crystal  space group  functional  remark  transverse elastic wave velocity in the polycrystal [km/s]  elastic Debye temperature θD [K]
Cu2BiAlOSe3  P1  DFT-PBEsol  doubtful: it relaxed to a cell whose proportions differ from the given one's by over 8%  1.894  233.8
Pd3FeZn2  P4/mmm  DFT-PBEsol  -  2.603  364.1
SrCaAl4O8  Pm  hybrid DFT (HSE06)  -  4.775  717.2
Ca2PtO4  Cmmm  DFT-PBEsol  -  3.021  414.2